1. YRuRhGe2 (I-4m2): r²SCAN worst-axis ρ0λ 20.6 ×10⁻¹⁶ Ω m²